SrAuZn2Sn [I4mm]; DFT (PBEsol); formation energy: -0.45 eV atom⁻¹
Mn₃Ir₃Co₃Pb₂Si [Imm2]; r2SCAN meta-GGA; formation energy: -0.14 eV atom⁻¹
ScInTe₃ [Cmc2₁]; DFT-LDA (remark: doubtful: it includes the strain energy of another functional's geometry); formation energy: -0.71 eV atom⁻¹
MoPt₃ [P6₃/mmc]; DFT (PBEsol); formation energy: -0.26 eV atom⁻¹
CoPt₂Cu₄ [P1]; optB88-vdW (remark: doubtful: it includes the strain energy of another functional's geometry); formation energy: -0.02 eV atom⁻¹
Nb₂MoSe₂Te₄ [P3m1]; optB88-vdW (remark: doubtful: it includes the strain energy of another functional's geometry); formation energy: -0.46 eV atom⁻¹
Ba₂HgPSb [P2₁/m]; HSE06 hybrid DFT; formation energy: -0.98 eV atom⁻¹
Ba₃Hf₂ZrP₆ [C2/m]; r2SCAN meta-GGA; formation energy: -1.34 eV atom⁻¹
CsReCl₆ [R3̄]; r2SCAN meta-GGA; formation energy: -1.25 eV atom⁻¹
Ni2InTe [Pbcm]; DFT (PBEsol); formation energy: -0.21 eV atom⁻¹
La₂Y₂AlGa₃ [P4̄m2]; HSE06 hybrid DFT (remark: doubtful: it includes the strain energy of another functional's geometry); formation energy: -0.61 eV atom⁻¹
Ag₄Si₂TeSe₅ [Cm]; DFT (PBEsol); formation energy: -0.17 eV atom⁻¹
Nb3MoCo8 [P3m1]; SCAN+rVV10 (remark: doubtful: it includes the strain energy of another functional's geometry); formation energy: -0.06 eV atom⁻¹
AuZnGe [F4̄3m]; optB88-vdW (remark: doubtful: it includes the strain energy of another functional's geometry); formation energy: 0.02 eV atom⁻¹
Zr₅Ti₃Cd₄Au₄ [Pm]; BEEF-vdW (remark: doubtful: it includes the strain energy of another functional's geometry); formation energy: -0.20 eV atom⁻¹
FeAuZn [P4/nmm]; HSE06 hybrid DFT (remark: doubtful: it includes the strain energy of another functional's geometry); formation energy: -0.08 eV atom⁻¹